Calculated properties

Within r²SCAN+D4, a neutral Cd vacancy (site 2 of 3) in Cd3Hg2Te5 in Cm (30-atom cell, from the pure elements) (remark: doubtful: it includes the strain energy of another functional's geometry) is found to have a formation energy of 2.61 eV.
Within r²SCAN+SOC, a neutral arsenic-on-indium antisite (site 1 of 3) in In$_6$N$_5$As in P31m (36-atom simulation cell, with respect to the elemental phases) (remark: doubtful) is found to have a formation energy of 2.68 eV.
A neutral Ru vacancy (site 3 of 7) in Ti3Ta2Nb2Ru7 in Pm (28-atom cell, from the pure elements) was studied in r²SCAN+SOC (remark: doubtful: it includes the strain energy of another functional's geometry), where its formation energy equals 2.38 eV.
Within DFT-HSE06, a neutral missing antimony atom (site 2 of 4) in In$_4$GaAsSb$_4$ in R3m (30-atom simulation cell, with respect to the elemental phases) (remark: doubtful: it includes the strain energy of another functional's geometry) is found to have a formation energy of 2.64 eV.
Within DFT-r2SCAN, a neutral missing phosphorus atom in KNa$_2$PO$_3$S in Cm (32-atom simulation cell, with respect to the elemental phases) (remark: doubtful: two programs disagree under PBEsol) is found to have a formation energy of 6.96 eV.
Within OFR2, a neutral missing tantalum atom in TaNb$_6$ in I4/mmm (tantalum-rich, 35 atoms/cell) (remark: doubtful: it includes the strain energy of another functional's geometry) is found to have a formation energy of 2.98 eV.
Within DFT-r2SCAN, a neutral copper interstitial in YCuAs$_2$ in C2/m (32-atom simulation cell, with respect to the elemental phases) (remark: doubtful) is found to have a formation energy of 0.43 eV.
Within DFT-PBEsol, a neutral missing iron atom (site 3 of 4) in rhombohedral Y$_2$Fe$_{17}$N$_3$ in R-3m (44-atom simulation cell, with respect to the elemental phases) is found to have a formation energy of 2.30 eV.
Within DFT-PBEsol, a neutral In vacancy (site 3 of 4) in IrIn5 in Pmma (24-atom cell, In-rich) is found to have a formation energy of 0.84 eV.
A neutral missing hafnium atom (next to 3 C and 3 N) in Hf$_8$C$_5$N$_3$ in R-3m (32-atom simulation cell, with respect to the elemental phases) was studied in PET-OMAD-S (machine-learned potential), where its formation energy equals 6.30 eV.
A neutral missing tin atom (5-fold site) in Ba$_2$Ag$_4$InSn$_3$ in P-4m2 (30-atom simulation cell, with respect to the elemental phases) was studied in SevenNet-0 (machine-learned potential), where its formation energy equals 1.41 eV.
Within DFT-PBEsol, a neutral missing titanium atom in Zr$_3$TiAs$_4$ in P3m1 (32-atom simulation cell, with respect to the elemental phases) (remark: doubtful) is found to have a formation energy of 2.60 eV.
Within PET-OMAD-S (machine-learned potential), a neutral missing carbon atom in HfTa$_3$C$_2$ in P6$_3$/mmc (48-atom simulation cell, with respect to the elemental phases) is found to have a formation energy of 1.49 eV.
Within DFT (LDA), a neutral missing hydrogen atom in LiH$_3$N$_3$C$_3$O$_3$Cl in R3m (28-atom simulation cell, with respect to the elemental phases) (remark: doubtful: it includes the strain energy of another functional's geometry) is found to have a formation energy of 3.29 eV.
A neutral bismuth-on-rhodium antisite in RhPt$_2$Bi$_4$ in C2/m (28-atom simulation cell, with respect to the elemental phases) was studied in r²SCAN+SOC (remark: doubtful: it includes the strain energy of another functional's geometry), where its formation energy equals 2.28 eV.
A neutral missing strontium atom in LiSr$_2$RuO$_6$ in Fm-3m (40-atom simulation cell, with respect to the elemental phases) was studied in DFT-PBEsol, where its formation energy equals 7.91 eV.